With r2SCAN + dilute-defect thermodynamics, we obtain for OsAl [Pm-3m] (0.2 at.% excess Os) (remark: this method missed its lab check on diffusion in compounds; a lower path may exist; uses lower magnetic states in which it wasn't relaxed) an effective activation energy at 300 °C of diffusion by the Os antisite-vacancy pair, formation plus migration of 4.11 eV, an effective activation energy at 300 °C of diffusion by the divacancy, formation plus migration of 6.12 eV and an effective activation energy at 300 °C of diffusion by the Al interstitial, formation plus migration of 6.72 eV.